Computed values

Ga₂Pd₃Ba (P6/mmm) / r²SCAN with the RPA's correction / mean energy of a set of vacancies with the RPA's correction: 1.25 eV
double perovskite WNiBa₂O₆(111) surface, on: anion, u: Ni 0 / r²SCAN+U with 0 eV on Ni / adsorption energy of H on an anion: -0.43 eV
CaMg4Sn2 (P42/mnm) / r²SCAN / magnetic moment: 0.00 μB/atom
Hf₂YN₃(101̄2) surface (P3̄m1), slab: large / the study of adsorption in BEEF-vdW (on RPBE's structures) / spread of the adsorption energy of H over BEEF-vdW's ensemble: 0.20 eV / spread of the adsorption energy of N over BEEF-vdW's ensemble: 0.16 eV / spread of the adsorption energy of H less that of N over BEEF-vdW's ensemble: 0.10 eV
Hg₅Se (C2/m) / r²SCAN+rVV10 / density: 11.94 g/cm³ / cohesive energy: 1.11 eV/atom / states at Fermi level: 0.28 per eV per atom
Fe₂Sr₂OSe₂F₂ (I4/mmm) / r²SCAN / magnetisation: 0.00 T / lead of parallel spins over the best other order: -53 meV per magnetic atom
3R-Nb₂CS₂(0001) surface / r²SCAN+D4 / surface energy: 0.16 J/m2
Al₃Mn(112̄0) surface (P6̄m2) / r²SCAN / surface energy: 1.38 J/m2